r2SCAN meta-GGA run on LaCoN3 (#14) finished: D_calc = 6.12 g/cm³, E_hull (compound itself excluded from the hull) = 71 meV per atom, cohesive energy E_c = 5.18 eV/atom
r2SCAN+rVV10 run on As2Se3 (#12) finished: D_calc = 5.31 g/cm³, E_hull (compound itself excluded from the hull) = 14 meV per atom, cohesive energy E_c = 2.97 eV/atom [experiment: As2Se3 (amorphous, glass): density = 4.64 g/cm³; As2Se3 (phase not stated): cohesive energy = 2.93 eV per atom (heats of formation)]
r2SCAN meta-GGA run on ScAl2CON (R-3m) finished: D_calc = 3.51 g/cm³, E_hull (compound itself excluded from the hull) = 24 meV per atom, cohesive energy E_c = 6.22 eV/atom
r2SCAN meta-GGA run on K5Na3Ta5Nb3O24 (#1) finished: D_calc = 6.02 g/cm³, E_hull (compound itself excluded from the hull) = 12 meV per atom, cohesive energy E_c = 6.22 eV/atom
r2SCAN meta-GGA run on CoBe2 (#139) finished: D_calc = 5.13 g/cm³, E_hull (compound itself excluded from the hull) = 27 meV per atom, cohesive energy E_c = 4.30 eV/atom, total density of states (TDOS) at E_F = 0.28 per eV per atom
r2SCAN+rVV10 run on InGaAsP (#160) finished: D_calc = 5.03 g/cm³, E_hull (compound itself excluded from the hull) = 88 meV per atom, cohesive energy E_c = 3.42 eV/atom
r2SCAN meta-GGA run on Ag2Nb4O11 (#9) finished: D_calc = 6.09 g/cm³, E_hull (compound itself excluded from the hull) = 4 meV per atom, cohesive energy E_c = 6.11 eV/atom
r2SCAN+rVV10 run on Bi2Ge3S6 (#160) finished: D_calc = 5.45 g/cm³, E_hull (compound itself excluded from the hull) = 130 meV per atom, cohesive energy E_c = 3.49 eV/atom, total density of states (TDOS) at E_F = 0.16 per eV per atom
r2SCAN meta-GGA run on adelite CaMg(AsO4)(OH) finished: D_calc = 3.71 g/cm³, E_hull (compound itself excluded from the hull) = -18 meV per atom, cohesive energy E_c = 4.88 eV/atom [experiment: density = 3.73 g/cm³ (adelite, natural mineral, specific gravity)]
r2SCAN meta-GGA run on monoclinic ZnWO4 finished: D_calc = 7.91 g/cm³, E_hull (compound itself excluded from the hull) = -54 meV per atom, cohesive energy E_c = 5.61 eV/atom [experiment: density = 7.872 g/cm³ (sanmartinite, X-ray density)]
r2SCAN+rVV10 run on InSn2S4 (#65) finished: D_calc = 4.79 g/cm³, E_hull (compound itself excluded from the hull) = 56 meV per atom, cohesive energy E_c = 3.68 eV/atom, total density of states (TDOS) at E_F = 0.26 per eV per atom
r2SCAN meta-GGA run on Ni, spin-unpolarized finished: D_calc = 9.38 g/cm³, cohesive energy E_c = 4.53 eV/atom, total density of states (TDOS) at E_F = 3.422 per eV per atom [experiment: Ni (fcc, Fm-3m): density = 8.9 g/cm³ (298 K), cohesive energy = 4.45 eV per atom (sublimation energy)]
r2SCAN meta-GGA run on Zr3GeO8 (I-42m) finished: D_calc = 5.97 g/cm³, E_hull (compound itself excluded from the hull) = 2 meV per atom, cohesive energy E_c = 6.91 eV/atom
optB86b-vdW run on Y3Mg2Ru (#65) finished: D_calc = 4.74 g/cm³, E_hull (compound itself excluded from the hull) = 17 meV per atom, total density of states (TDOS) at E_F = 0.62 per eV per atom
r2SCAN+rVV10 run on Mo2TcSe4 (#2) finished: D_calc = 6.72 g/cm³, E_hull (compound itself excluded from the hull) = -4 meV per atom, cohesive energy E_c = 4.86 eV/atom, total density of states (TDOS) at E_F = 0.21 per eV per atom
r2SCAN+rVV10 run on beta-MoB2 (#166) finished: D_calc = 7.16 g/cm³, E_hull (compound itself excluded from the hull) = -56 meV per atom, cohesive energy E_c = 6.66 eV/atom, total density of states (TDOS) at E_F = 0.30 per eV per atom [experiment: density = 7.12 g/cm³ (rhomb); MoB2 (hexagonal, P6/mmm): cohesive energy = 6.55 eV per atom (atomization energy from thermochemical data at 298 K)]
DFT (PBEsol) run on ZrTa5C5 (C2/m) finished: D_calc = 13.25 g/cm³, E_hull (compound itself excluded from the hull) = 34 meV per atom, total density of states (TDOS) at E_F = 0.30 per eV per atom
r2SCAN+rVV10 run on Zr3GeSi (#65) finished: D_calc = 6.56 g/cm³, E_hull (compound itself excluded from the hull) = 1 meV per atom, cohesive energy E_c = 6.30 eV/atom, total density of states (TDOS) at E_F = 0.77 per eV per atom
r2SCAN meta-GGA run on Dy2Fe3Ni (#166) finished: D_calc = 9.44 g/cm³, E_hull (compound itself excluded from the hull) = 68 meV per atom, total density of states (TDOS) at E_F = 0.69 per eV per atom
r2SCAN meta-GGA run on NiIrF6 (#148) finished: D_calc = 6.30 g/cm³, E_hull (compound itself excluded from the hull) = -61 meV per atom, cohesive energy E_c = 4.03 eV/atom
r2SCAN+rVV10 run on MgTc (#129) finished: D_calc = 6.12 g/cm³, E_hull (compound itself excluded from the hull) = 5 meV per atom, cohesive energy E_c = 4.24 eV/atom, total density of states (TDOS) at E_F = 0.40 per eV per atom
r2SCAN meta-GGA run on Ni2CuSi4 (#166) finished: D_calc = 5.28 g/cm³, E_hull (compound itself excluded from the hull) = 30 meV per atom, cohesive energy E_c = 4.83 eV/atom, total density of states (TDOS) at E_F = 0.24 per eV per atom
r2SCAN meta-GGA run on La2YSb2 (#127) finished: D_calc = 6.35 g/cm³, E_hull (compound itself excluded from the hull) = 6 meV per atom, cohesive energy E_c = 4.64 eV/atom, total density of states (TDOS) at E_F = 0.72 per eV per atom
HSE06 hybrid DFT run on ordered HgSe0.875S0.125 (#216) finished: D_calc = 7.83 g/cm³, E_hull (compound itself excluded from the hull) = 3 meV per atom